{"compound": "aluminum phosphate/SiGe3 insulator-semiconductor interface", "method": "dielectric-dependent PBE0", "remark": "a learned potential made the glass; this method failed its lab check", "calculated insulator gap [eV]": 9.065}
{"compound": "Si0.8Tm0.2O1.9/In2AsP insulator-semiconductor interface", "method": "dielectric-dependent PBE0", "remark": "a learned potential made the glass; this method failed its lab check; 4f levels left out", "calculated insulator gap [eV]": 8.407}
{"compound": "Si0.7B0.3O1.85/gallium nitride insulator-semiconductor interface", "method": "dielectric-dependent PBE0", "remark": "a learned potential made the glass", "calculated insulator gap [eV]": 10.275}
{"compound": "Ga0.7Al0.3O0.91N0.39/InAlAs2 insulator-semiconductor interface", "method": "dielectric-dependent PBE0", "remark": "a learned potential made the glass; this method failed its lab check", "calculated insulator gap [eV]": 4.031}
{"compound": "Nb0.7B0.3O2.2/gallium nitride insulator-semiconductor interface", "method": "dielectric-dependent PBE0", "remark": "a learned potential made the glass", "calculated insulator gap [eV]": 5.451}
{"compound": "amorphous Tm1O1.09N0.27 on Si", "method": "dielectric-dependent PBE0", "remark": "a learned potential made the glass; this method failed its lab check; 4f levels left out", "calculated insulator gap [eV]": 4.003}
{"compound": "amorphous Si0.8Hf0.2O1.71N0.19 on 3C-SiC", "method": "dielectric-dependent PBE0", "remark": "a learned potential made the glass; this method failed its lab check", "calculated insulator gap [eV]": 7.557}
{"compound": "Ta0.7Al0.3O2.2/4H-SiC insulator-semiconductor interface", "method": "dielectric-dependent PBE0", "remark": "a learned potential made the glass", "calculated insulator gap [eV]": 6.086}
{"compound": "Sc0.9Si0.1O1.55/gallium nitride insulator-semiconductor interface", "method": "dielectric-dependent PBE0", "remark": "a learned potential made the glass", "calculated insulator gap [eV]": 6.165}
{"compound": "Hf0.8Al0.2O1.9/indium phosphide insulator-semiconductor interface", "method": "dielectric-dependent PBE0", "remark": "a learned potential made the glass; this method failed its lab check", "calculated insulator gap [eV]": 6.390}
{"compound": "La0.6Al0.4O0.91N0.39/4H-SiC insulator-semiconductor interface", "method": "dielectric-dependent PBE0", "remark": "a learned potential made the glass", "calculated insulator gap [eV]": 3.859}
{"compound": "Ge0.6Mg0.4O1.37N0.15/gallium nitride insulator-semiconductor interface", "method": "dielectric-dependent PBE0", "remark": "a learned potential made the glass", "calculated insulator gap [eV]": 5.498}
{"compound": "amorphous Nb2O5 on InSb", "method": "dielectric-dependent PBE0", "remark": "a learned potential made the glass; this method failed its lab check", "calculated insulator gap [eV]": 5.268}
{"compound": "Hf0.7B0.3O1.85/monolayer molybdenum disulfide insulator-semiconductor interface", "method": "dielectric-dependent PBE0", "remark": "a learned potential made the glass; this method failed its lab check", "calculated insulator gap [eV]": 6.815}
{"compound": "amorphous Sr0.7Si0.3O0.79N0.34 on GaN", "method": "dielectric-dependent PBE0", "remark": "a learned potential made the glass", "calculated insulator gap [eV]": 3.951}
{"compound": "Ta0.7Al0.3O2.2/gallium nitride insulator-semiconductor interface", "method": "dielectric-dependent PBE0", "remark": "a learned potential made the glass", "calculated insulator gap [eV]": 6.084}